Task: estimate the ωB97X-D3(BJ) result for gaseous VMe4⁻ (triplet, anion of: tetramethylvanadium).
Answer: distance between the central V atom and a coordinating C atom 2.114 Å, smallest angle between two V–C bonds at the same V atom 109 degrees and θ_max(C–V–C) 110 degrees

Task: estimate the harmonic transition-state theory on rev-vdW-DF2 result for scission of chemisorbed SiI into I and Si adatoms on Si-terminated TaSi₂(10-12) (remark: this method missed its lab check on barriers; the surface itself rearranges; the saddle is mainly another motion than the bond's breaking).
Answer: log10 kb (s⁻¹ per site, unit coverages) at 300 °C 6.1

Task: estimate the DLPNO-CCSD(T)/CBS//B3LYP-D4 plus ωB97M-V/SMD solvation result for the aqueous cleavage of the Si-Sb bond of SiH2(OH)-SbH2 (a cluster model of antimony-doped silicon) by HF2⁻ (extra explicit waters: 3, etchant: 1 M, mechanism: associative) (remark: this method missed its lab check; the vibrations don't confirm a saddle).
Answer: G(TS1) − G(separated reactants) for Si–F formation at 25 °C 54.8 kJ mol⁻¹

Q: What does r2SCAN on r2SCAN+rVV10 geometries give for a free-standing (001) film of 5 cation layers cut from tetragonal (P42/nmc) Hf0.5Zr0.5O2 (indexed on a 3.6 × 3.6 × 5.2 Å cell, Hf and Zr in alternate planes, bare) (remark: not checked against measurements)?
A: The γ_surf (mean of both faces) is 1.4 J/m2, the relative energy ΔE referenced to monoclinic P21/c bulk is 567.9 meV per cation, the parent bulk phase energy with the monoclinic (P21/c) bulk set to zero is 113.7 meV per cation and the abs. face-to-face vacuum-level offset is 0.01 eV.

Q: What does r²SCAN give for the V_Ti–C complex in TiSi (Pnma) (C adjacent to 2 Si and 3 Ti, including the cost of creating the vacancy, CH₄ as C source with H₂ as by-product, elemental reservoir for the removed Ti) (remark: not checked against measurements)?
A: The solution energy E_sol excluding zero-point energy is 5.92 eV and the E_sol (with ZPE) is 5.36 eV.

Q: What does ωB97M-V//ωB97X-D3(BJ) give for gaseous CF2CFCF2 (name: pentafluoroallyl radical) (remark: not checked against measurements)?
A: The vertical ionisation energy (VIE) is 8.04 eV, the vertical electron affinity (VEA) is 0.15 eV and the VDE of the anion is 2.42 eV.

Q: What does transition-state theory on r2SCAN+rVV10 give for the reaction O-H* + AlH3(NMe3) → O-AlH2(NMe3)* + H2 (AlH3(NMe3) = trihydrido(trimethylamine)aluminium) on amorphous SiO₂ with a methylated surface, used as a model of SiOCH, having 2.8 Si-CH₃ and 1.4 OH per square nanometer (A = 1.45 nm², P = 10 Pa) (remark: this method missed its lab check on sticking probabilities; one patch of a glass that a learned potential made; the slab may have a lower form)?
A: The Arrhenius activation energy Ea with the adsorbed state as initial state, T = 250 °C is 0.38 eV, the log10(A / s⁻¹) for the reaction from the adsorbed state at 250 °C is 11.7, the decadic logarithm of the rate coefficient in s⁻¹ for reaction out of the adsorbed state at 250 °C is 8.0, the log10(k_−1/s⁻¹) for the reverse step at 250 °C is -6.1 and the log10 γ (γ = reaction probability per collision) at 250 °C is -2.1.

Q: What does PBEsol + non-self-consistent spin-orbit coupling on rescaled r2SCAN geometries give for a free-standing 0.98 nm diameter [111] nanowire of Ta (Im-3m) (12 atoms per repeat, 300 K, current along the wire) (remark: not checked against measurements; functionals differ widely on its moments)?
A: The ballistic conductance is 11.3 G₀, the conductance per unit cross-section in the ballistic limit is 1.17 ×10¹⁵ S/m², the per-area ballistic conductance ratio (G/A)/(G/A)_bulk is 0.647 and the ratio of electrical conductivity to that of the bulk for a common constant relaxation time is 0.398.

Task: estimate the harmonic transition-state theory on optB88-vdW//rev-vdW-DF2 result for the reaction Cu(iPr-amd)* → Cu(CH3CH(CH2)NC(CH3)NCH(CH3)CH3)* + H* on Al-terminated θ-CuAl2(001) precovered with 6.6 CH3 per nm² (1.83 nm² cell, iPr-amd: N,N'-diisopropylacetamidinate) (remark: the same calculation in rev-vdW-DF2 missed its lab check on clean surfaces' barriers; the surface itself rearranges; the layer rearranges into a higher form than its reference, and a lower one may exist; may be too fast, as any rise to the separated fragments isn't counted).
Answer: lg(k_fwd/s⁻¹) at 200 °C -6.1, lg(k_fwd/s⁻¹) at 300 °C -2.8, lg(k_fwd/s⁻¹) at 400 °C -0.5 and log10 of the reactive sticking probability at 300 °C, assuming no blocking by the layer 0.0

Task: estimate the r2SCAN+rVV10//rev-vdW-DF2 result for I-precovered Ru(0001) (5.9 I per nm²) with adsorbed RuO (slab cell with a surface area of 1.02 nm²) (remark: the same calculation in rev-vdW-DF2 missed its lab check on clean surfaces).
Answer: formation energy (reference species: Ru(s), H₂O(g), H₂(g)) 1.50 eV and ΔΔE_ads vs. clean surface (positive = weaker binding) 0.20 eV

Task: estimate the B2GP-PLYP-D3(BJ)//ωB97X-D3(BJ) result for gaseous Ta(OEt) (name: ethoxotantalum) (remark: the singlet is spin-contaminated, so the true gap is probably about twice this; spin-contaminated).
Answer: electronic energy of the singlet state with respect to the triplet state 0.24 eV

Task: estimate the PBE0-D3(BJ) result for the gas-phase reaction [BH2(NH2)]2 → 2 BH2(NH2) (remark: not checked against measurements).
Answer: dissociation enthalpy at 298 K 81.9 kJ mol⁻¹ and reaction entropy at 298 K and 1 bar 182 J/(mol K)

Q: What does r2SCAN+rVV10 with HSE06 band edges give for an interstitial chromium atom in trigonal Te (P3₁21) (remark: a lower state may be missing; a further charge may be stable; a charge may not be stable; this method missed its lab check)?
A: The highest stable defect charge state is 2 e.

Task: estimate the PBEsol result for InPd (Pm-3m) (r2SCAN-optimized geometry).
Answer: average Fermi velocity 10.7 ×10⁵ m/s

Q: What does r2SCAN+rVV10//rev-vdW-DF2 give for Si-terminated hexagonal MoSi₂(10-11) with adsorbed SiH₂I₂ (remark: the same calculation in rev-vdW-DF2 missed its lab check on binding energies)?
A: The harmonic-oscillator adsorption free energy at 10 Pa, 200 °C is 0.65 eV, the harmonic-oscillator adsorption free energy at 10 Pa, 300 °C is 0.91 eV and the harmonic-oscillator adsorption free energy at 10 Pa, 400 °C is 1.16 eV.

Task: estimate the HSE06 result for a carbon-on-oxygen substitution in monoclinic ZrO₂ (P2₁/c) (charge +3, spin 1/2, on the O site with 3 Zr at a mean 2.09 Å, about C1 symmetry, nucleus: C with 2 O at 1.38 to 1.39 Å and 3 Zr at 2.33 to 2.64 Å, part of the defect and with the most spin).
Answer: ¹³C hyperfine tensor eigenvalue with the smallest absolute value 31.7 MHz, middle principal component of the carbon-13 HFC tensor (ordered by magnitude) 33.8 MHz, ¹³C hyperfine tensor eigenvalue with the largest absolute value 201 MHz and core contribution to A_iso(¹³C) -61.8 MHz

Task: estimate the TASK result for interstitial O near the interfaces of the HfO₂/SiO₂/Si(001) structure (Δz = 0.6 Å into Si from interface 1 (top (001) face, Si against SiO₂), 2 Si bonded in the 0 state, 2 Si in the -2 state) (remark: one site in one model; a metastable level in HSE06; the same calculation in HSE06 missed its lab check).
Answer: thermodynamic charge-state transition energy (-1/-2) from the top of the silicon valence band 0.39 eV

Task: estimate the RPBE//r2SCAN+rVV10 result for the reaction aniline → NHPh* + H* (by N-H scission) on bare NiSi(010), in the setting Pnma, whose b is the shortest axis (1.13 nm² cell) (remark: not checked against measurements; the slab has a lower form).
Answer: reaction energy from the separated reactants to the adsorbed products 0.46 eV

Task: estimate the rev-vdW-DF2//r2SCAN+rVV10 result for the reaction [C5H14NSi]* + GaCl3 → Cl* + [C5H14NSi]GaCl2* at a full inhibitor layer of (dimethylamino)trimethylsilane (bound by SiMe3(NMe2) → SiC5H14N* + ½ H2; 2.0 per nm²) on clean Mo(110) surface (in-plane cell area 1.54 nm²) (remark: not checked against measurements; other bonds change too).
Answer: reaction energy from the separated reactants to the adsorbed products -3.98 eV

Q: What does r²SCAN give for an H atom (neighbours Ga at 1.65 Å (which has 3 O), In at 1.88 Å (4 O); nearest O at 2.72 and 2.77 Å) at an O vacancy holding two H (charge +1; as two H on metals; the missing O was bonded to 2 In and 1 Ga; nearest metals Ga at 1.7 Å, In at 2.1 Å, Zn at 3.1 Å, In at 3.3 Å and Zn at 3.3 Å) in amorphous phase of In-Ga-Zn-O with 5:1:6 cation stoichiometry (remark: a learned potential made the glass; the structure isn't a minimum in HSE06; this form is never the stable one in HSE06)?
A: The s-projected atomic spin population (PAW sphere) is 0.001 electrons.

Task: estimate the ωB97M-V/SMD//B3LYP-D4 result for the intermediate in the aqueous oxidation of the Ge-Ge bond of Ge(OH)3-GeH3 (a cluster model of germanium) by HO2⁻ (3 further explicit waters, etchant at 1 mol/L, multistep oxidation; at this point: adduct).
Answer: Wiberg bond index of the Ge–Ge bond to the leaving group 0.88, intrinsic atomic orbital (IAO) charge on the Ge center 1.33 e and IAO charge q(Ge) of the leaving atom 0.22 e

Q: What does rev-vdW-DF2//r2SCAN+rVV10 give for the reaction O-H* + butanal → O-(butanal·H)* on a-Al₂O₃ with an OH site density of 7.2 sites/nm² (in-plane cell area 1.11 nm²) (remark: not checked against measurements; includes a surface proton's move; one patch of a glass that a learned potential made; other bonds change too; the slab has a lower form)?
A: The reaction energy from the separated reactants to the adsorbed products is -0.20 eV.

Task: estimate the r2SCAN ΔSCF result for an O atom (neighbours Zn at 1.99 Å (which has 4 O), In at 2.13 Å (5 O), In at 2.19 Å (7 O), In at 2.37 Å (5 O); 2.57 Å from the defect) at an O vacancy holding two H (charge 0; as two H on metals; the missing O was bonded to 4 In; nearest metals In at 2.1 Å, In at 2.2 Å, In at 2.7 Å, In at 3.0 Å and In at 3.5 Å) in amorphous InZnO_x (In/Zn = 2/1) (remark: not checked against measurements; a learned potential made the glass; the structure isn't a minimum in HSE06).
Answer: O 1s chemical shift in binding energy, referenced to the average of all O sites in the defect-free film -0.63 eV

Q: What does r²SCAN give for an O atom (bonded to 2 Ga and 1 Zn; 2.33 Å from the defect) at interstitial H (charge -1; as H on metal; nearest metals Ga at 1.5 Å, Zn at 2.6 Å, Ga at 3.0 Å, Ga at 3.0 Å and Ga at 3.1 Å) in amorphous In-Ga-Zn oxide (In:Ga:Zn = 1:3:2) (remark: not checked against measurements; a learned potential made the glass; usually not the lowest form at this charge; without the cell's charged background, about 0.2 eV higher per unit of positive charge; with the core hole its sign may differ)?
A: The ΔEB(O 1s, initial state) with respect to the pristine-film O average is -0.22 eV and the initial-state oxygen 1s core-electron binding energy minus that of the same atom without the defect is -0.44 eV.